Calculations on tetragonal SrZnBiSb in I4/mmm with PBE with spin-orbit coupling yield a PBE+SOC band gap of 0.00 eV.